Calculated properties

compound, symmetry, case, functional, remark, result, lab value
ZB InP, -, "Be dopant on an In site paired with a Sn dopant on an In site, charge 0, Cs symmetry, local vibrational mode: the 4th highest of 6, in a phonon gap", r2SCAN, "its lab check passed, but had no case like this", harmonic vibrational frequency 248 cm-1, -
amorphous In-Zn oxide (In:Zn = 1:2), -, "O atom (bonded to 4 Zn; 3.34 Å from the defect) at an O vacancy with one H 4.2 Å away (charge -1; as H on metal; the missing O was bonded to 2 In and 2 Zn; the metals nearest to the vacant site are In at 1.6 Å, Zn at 2.0 Å, Zn at 2.5 Å, In at 3.1 Å and Zn at 3.3 Å)", r2SCAN, "not checked against measurements; a learned potential made the glass; it may ionize in a larger cell; metals trap two of the electrons, and in HSE06 such forms are almost never as stable as charge +1; without the cell's charged background, about 0.2 eV higher per unit of positive charge; with the core hole its sign may differ", "O 1s BE shift (initial state only) vs. mean O BE of the defect-free film -0.29 eV; O 1s binding energy shift without final-state effects, relative to the same atom in the absence of the defect -0.55 eV", -
"substitutional Cr–Se vacancy complex, with Cr at the Mo site, in freestanding monolayer 2H-MoSe2", -, -, HSE06, a charge is only barely stable; such values missed their lab check, charge-state transition level (+1/0) referenced to the VBM 0.11 eV; charge-state transition level (+1/0) under the CBM 1.86 eV; CTL (+1/0) w.r.t. vacuum -5.61 eV, -
fluorine-terminated germanium (110) with one Ge-F bond per top-layer atom, -, "etch step (*Ge)GeF3 + H2O(g) → *GeH + GeF3(OH)(g) (H2O breaking the last Ge-Ge back bond; once the site has reacted with 2 F2), simulation box with 1.36 nm² in-plane area", rev-vdW-DF2//r2SCAN+rVV10, not checked against measurements; may include the relief of strain in an etched pit; other bonds change too, E_rxn (non-interacting products minus non-interacting reactants) -0.14 eV; reaction energy before product desorption (relative to isolated reactants) -0.61 eV; energy required to desorb the volatile reaction product 0.47 eV, -
"indium gallium oxide (amorphous, 1 In per 2 Ga)", -, "O atom (neighbours Ga at 1.86 Å (which has 4 O), Ga at 1.88 Å (4 O), Ga at 1.96 Å (5 O); 2.95 Å from the defect) at an O vacancy holding one H (charge -1; as H on metal; the missing O was bonded to 3 Ga; nearest metals Ga at 1.9 Å, Ga at 2.1 Å, Ga at 2.4 Å, Ga at 2.7 Å and Ga at 3.4 Å)", r2SCAN, "such values missed their lab check; a learned potential made the glass; it may ionize in a larger cell; metals trap two of the electrons, and in HSE06 such forms are almost never as stable as charge +1", oxygen-17 quadrupolar coupling C_Q 6.23 MHz; η_Q 0.65, -
wurtzite AlN, -, "Be dopant on an Al site paired with a C dopant on a N site, lowest formation energy configuration for each q", HSE06, not checked against measurements, "P_min (q = 0), lowest principal value of the elastic dipole tensor P_ij (P > 0 for expansion) 0.2 eV; P_2 (q = 0), elastic dipole tensor eigenvalue with P_1 ≤ P_2 ≤ P_3 (positive for expansion) 2.0 eV; largest eigenvalue of the defect force-dipole tensor at charge 0 (positive when the defect expands the lattice) 2.0 eV", -
4H-SiC, P6_3mc, "Ag dopant on a Si site, polytype 4H, Si h-site, defect charge -1, spin 2S = 2, no carrier-phonon scattering, N_def = 1×10²⁰ cm⁻³, orientational average", HSE06 (partly with r2SCAN force constants) + T-matrix and Boltzmann transport, "the same calculation in r2SCAN missed its lab check on dopants that give free carriers; the defect's scattering is probably a little low; leaves out scattering by the defect's spin or reorientation; may not be converged in the phonon mesh; rough, as its electronic state depends on the k-points; the force constants are rough", lattice thermal conductivity at 300 K with defect scattering from force-constant changes only 155 W/(m K), -
"amorphous mixed oxide of indium, gallium and zinc in the atomic proportions 2:1:3", -, "Ga atom (neighbours O at 1.81, 1.88, 2.14 and 2.14 Å; H at 1.65 Å; nearest metal Zn at 2.94 Å; 1.65 Å from the defect) at an O vacancy holding one H (charge +1; as H on metal; the missing O was bonded to 2 In, 1 Ga and 1 Zn; nearest metals Ga at 1.7 Å, In at 2.2 Å, In at 2.5 Å, Zn at 2.5 Å and Ga at 3.2 Å)", LAK ΔSCF on r2SCAN geometries, "not checked against measurements; a learned potential made the glass; without the cell's charged background, about 0.2 eV higher per unit of positive charge", Ga 2p XPS binding energy shift vs. the mean over Ga atoms in the defect-free film 0.25 eV, -
reaction Ni(tmeda)Cl2* → Ni(CH3N(CH2)CH2CH2N(CH3)CH3)Cl2* + H* on Ni/Si-terminated NiSi(111) precovered with 3.9 I per nm², -, "1.54 nm² cell, tmeda: tetramethylethylenediamine", harmonic transition-state theory on rev-vdW-DF2, "this method missed its lab check on clean surfaces' barriers; the barrier may be too high, as the path starts above the reactants' lowest state; the barrier may be too low, as DFT didn't follow the whole path; any barrier to entering the layer is left out; may be too fast, as any rise to the separated fragments isn't counted", decadic logarithm of the reactive sticking coefficient at 300 °C in the absence of blocking by the layer -5.7, -
ferroelectric LiTaO3, R3c, Se on O's site, r2SCAN with HSE06 band edges, a further charge may be stable, highest stable defect charge state 4 e; lowest stable net charge 0.00 e, -
WC, P-6m2, "S at an interstitial site, a further low-energy defect structure, host C dislodged to an off-lattice position by S taking its site, 6 W and 9 C around the S atom, which lies 0.05 Å from the closest ideal C site", RPBE on rescaled r2SCAN geometries, not checked against measurements, "energy relative to the most stable r2SCAN site (S with 6 W and 9 C neighbors, host C displaced off the lattice sites) excluding zero-point energy 0.15 eV", -
P_Al substitutional defect at the coincidence-site interface of IrAl(110) and Ta-terminated WC-structured TaN(0001), -, "interfacial solute density of one atom per 1.14 nm², 9:16 surface cells in coincidence at 5.9°, TaN side strained by -0.4% and -4.2%", RPBE, "not checked against measurements; an idealized interface, with no sites tried inside the TaN", impurity segregation energy at the most favourable site with respect to a substitutional lattice site in bulk IrAl (negative = exothermic) -1.81 eV, -
ordered Mg0.5Zn0.5O, Pmc2_1, "Re dopant on a Mg site, ordered phase of the alloy", r2SCAN with HSE06 band edges, -, highest stable defect charge state 4 e; lowest stable net charge 0.00 e, -
MoP(0001) slab, P-6m2, "WC-type structure, 15.9 Å slab, cut between atomic planes 1.59 Å apart, with P outermost on one side and Mo on the other, reconstructed in a cell of 6.47 × 6.47 Å at 60°, on the side cut with Mo outermost, for the P atom 2.09 Å below the outermost atom", r2SCAN, -, net Bader charge -1.06 e; closest P-Mo contact 2.32 Å, -
clausthalite (PbSe), -, F at an interstitial site, DD-RSH-CAM + a hydrogenic model with r2SCAN's band mass, "a lower state may be missing; spin-orbit coupling matters here, and is left out; this method missed its lab check", charge-state transition level (0/−1) referenced to the VBM 0.00 eV; charge-state transition level (0/−1) under the CBM 0.54 eV, -
BN, F-43m, "Ti on B's site, charge -1, spin 1, about Td symmetry, nucleus: B with 4 N at 1.56 to 1.57 Å, 4.42 Å from the atom with the most spin, mean of 24 alike", HSE06, in a test radical the isotropic part was over 25% off the all-electron value, A(¹¹B) principal value (smallest in magnitude) 0.00 MHz; intermediate-magnitude principal value of the ¹¹B hyperfine tensor -0.06 MHz; ¹¹B principal hyperfine component A_zz (largest in magnitude) 0.77 MHz; core contribution to A_iso(¹¹B) 0.00 MHz, -
Y3Al5O12 garnet, -, Ce dopant on an Y site, HSE06, less sure for a partly filled d or f shell; the host's gap may be too narrow; not checked against measurements, charge-state transition level (+1/0) referenced to the VBM 3.06 eV; charge-state transition level (+1/0) under the CBM 3.22 eV, "Y3Al5O12 (garnet, Ia-3d): defect level above the valence band = 2.4 eV (for Ce, deep donor (0/+), Ce3+/Ce4+, on Y site, photoconductivity onset)"
zinc-blende SiGe, F-43m, "interstitial W, an ordered alloy, charge +1, spin 1/2, about C3v symmetry, nucleus: Ge with 4 Si at 2.40 Å, 4.92 Å from the atom with the most spin", DD-PBE0 on HSE06 geometries, sensitive to the k-mesh; the isotropic part lacks core polarization, isotropic ⁷³Ge hyperfine constant -17.9 MHz; ⁷³Ge axial hyperfine parameter b (defined by A∥ = a + 2b) -3.72 MHz, -
aqueous cleavage of the Ti-N bond of Ti(OOH)(OH)2-NHTi(OH)3 (a cluster model of titanium nitride in peroxide) by F⁻, -, "explicit solvation by 3 further H2O, 1 mol dm⁻³ etchant, mechanism in which the metal first coordinates the new ligand", r2SCAN-D4/SMD//B3LYP-D4, "this method missed its lab check; the metal has fewer neighbors than in many solids, so may react far more easily than its film; the metal may hold too few waters; ωB97M-V's barriers on metals are below measured ones; forms with a further bridge, which can be much lower, were left out", ΔG‡ at 25 °C (maximum rise in G from the reactants or any prior minimum) 19.8 kJ/mol; base-10 logarithm of the per-bond Eyring rate in s⁻¹ at 25 °C and an etchant concentration of 1 mol L⁻¹ 9.3, -
"gallium zinc oxide (amorphous, 1 Ga per 5 Zn)", -, "O atom (bonded to 3 Zn; to 4 Zn without the defect; 2.97 Å from the defect) at an O vacancy holding one H (charge +1; as H on metal; the missing O was bonded to 5 Zn; nearest metals Zn at 1.9 Å, Zn at 2.3 Å, Zn at 2.3 Å, Zn at 2.4 Å and Zn at 2.7 Å)", r2SCAN, "not checked against measurements; a learned potential made the glass; without the cell's charged background, about 0.2 eV higher per unit of positive charge; with the core hole its sign may differ", "O 1s BE shift (initial state only) vs. mean O BE of the defect-free film -0.65 eV; O 1s binding energy shift without final-state effects, relative to the same atom in the absence of the defect -0.11 eV", -
beta-Ga2O3, -, "C dopant on an O site paired with a Cl dopant on an O site, charge 0, spin 1/2, on the O site with 3 Ga at a mean 1.91 Å and the O site with 4 Ga at a mean 2.01 Å, about Cs symmetry, nucleus: Ga with 3 O at 1.84 to 1.88 Å and 1 C at 1.91 Å, 1.91 Å from the atom with the most spin", HSE06, this charge is never the stable one; the isotropic part lacks core polarization, isotropic hyperfine parameter a(⁶⁹Ga) -128 MHz; ⁶⁹Ga anisotropic hyperfine parameter b (A∥ = a + 2b) 6.54 MHz, -
an N vacancy near the interface of pseudomorphic Al0.5Ga0.5N on GaN(0001), -, "3.5 Å into the Al0.5Ga0.5N from interface 1, the Ga face, (0001), of GaN against Al0.5Ga0.5N, at a site bonded to 2 Al + 2 Ga", HSE06, one site in one model; this method missed its lab check, "isotropic Ga-69 hyperfine coupling constant of the atom with the largest spin density, charge state 0 1593.9 MHz", -
bixbyite In2O3, Ia-3, "Tc dopant on an In site, In site in a shell of 6 O, mean radius 2.18 Å, charge states +2 and +1 with net moments of 2 μB and 3 μB respectively, the +2 state being metastable", HSE06, "such barriers missed their lab check, and real ones can be far lower", "classical activation energy for electron capture at charge +2, from the CC diagram 0.16 eV; Marcus-theory energy barrier to electron capture, initial charge +2 0.19 eV", -
gas-phase ion-pair formation e⁻ + SnMe3(GeH3) → SnMe2(GeH3)⁺ + CH3⁻ + e⁻, -, -, CCSD(T)//ωB97X-D3(BJ), not checked against measurements, minimum energy thermochemically required for the reaction at 0 K 9.34 eV, -
Zn_Hf near the a-HfO2/a-InGa3Zn2O8 interface, -, "a-HfO2 side, 5.6 Å from interface 2, site with 7 O nearest neighbors", HSE06, one site in one model, "net spin magnetic moment in charge state -2 0.00 μ_B; shortest bond length of the Zn atom, to O, charge state -2 1.939 Å; IAO atomic charge of Zn for the defect in charge state -2 1.53 e", -
CH3OH(ads) on Ti5Si3(0001) with Si/Ti termination, -, -, RPBE//rev-vdW-DF2, the same calculation in rev-vdW-DF2 missed its lab check; the program warned about an electronic state, "adsorption energy E_ads (negative = bound) -0.51 eV; formation energy referenced to gas-phase CH4, H2O and H2 0.77 eV", -
"aqueous cleavage of the In-O bond of In(OH)2(H2O)-OSn(OH)3 (a cluster model of an oxide of In, Ga, Zn or Sn, such as IGZO or ITO) by HF2⁻", -, "explicit solvation by 3 further H2O, 1 mol dm⁻³ etchant, mechanism in which the metal first coordinates the new ligand", PBE0-D3(BJ)/SMD//B3LYP-D4, "this method missed its lab check; the metal has fewer neighbors than in many solids, so may react far more easily than its film; the metal may hold too few waters; ωB97M-V's barriers on metals are below measured ones; forms with a further bridge, which can be much lower, were left out", ΔG‡ at 25 °C (maximum rise in G from the reactants or any prior minimum) 48.2 kJ/mol; base-10 logarithm of the per-bond Eyring rate in s⁻¹ at 25 °C and an etchant concentration of 1 mol L⁻¹ 4.3, -
SiO2 on GaN(1-100), -, Ga atom (bonded to 2 N at 1.89 to 1.94 Å and 1 Ga at 2.46 Å; 2.8 Å from the defect's centre; 1.9 Å into the GaN from the interface) at an N vacancy with added 2 H (charge +3; 0.3 Å into the amorphous SiO2 from the interface) in a stack, r2SCAN ΔSCF on HSE06 geometries, atoms' shifts narrowly missed their lab check; one small model of the interface; atoms move off their sites; the passivant doesn't stay bonded at the defect; a lower structure may be missing; a final state kept from drawing electrons into an empty level, Ga 2p core-level shift relative to the same atom in the defect-free structure 0.81 eV, -
"rearranged form of bare monoclinic HfO2(001), then modified (O replaced by 2 Br: 0.9 per nm²)", -, "recoil ejection of Br from the surface, kick along the outward normal to the Br atom, which has 3 Br-Hf bonds to the surface and lies 0.69 Å below the highest atom, 1.06 nm² cell at 0 K", PBEsol on r2SCAN geometries, not checked against measurements, rigid dissociation energy for loss of neutral Br (no atoms relaxed) 5.53 eV, -
"m-ZrO2 (001) slab in vacuum (P21/c, 6 cation layers)", -, "2×1 supercell, non-passivated, 2 In_Zr and 1 V_O in each 54 Å² cell, dopants placed in the outermost cation layer", r2SCAN+rVV10, not checked against measurements; the k-mesh can miss a band edge, IE (dopant-side face) 7.50 eV; far-side ionization potential (IP) 8.04 eV; electron affinity E_ea of the film face nearer the dopant atoms 4.24 eV; EA (far face) 4.79 eV; calculated E_gap (counting any surface states) 3.26 eV, -
wurtzite ZnO, P63mc, "Rh on Zn's site, charge 0, spin 3/2, about C3v symmetry, nucleus: Zn with 4 O at 1.96 to 1.98 Å, 3.27 Å from the atom with the most spin, mean of 6 alike", PBEsol on HSE06 geometries, the isotropic part lacks core polarization, isotropic hyperfine coupling constant of ⁶⁷Zn -0.10 MHz; Zn-67 anisotropic HFCC A_dip (A∥ = A_iso + 2A_dip) -0.29 MHz, -
NbAl3, I4/mmm, diffusion of interstitial Cl, PBEsol on rescaled r2SCAN geometries, not checked against measurements, activation barrier for 3D migration neglecting zero-point vibrational energy 0.89 eV; activation energy for three-dimensional migration including r2SCAN zero-point energy 0.88 eV, -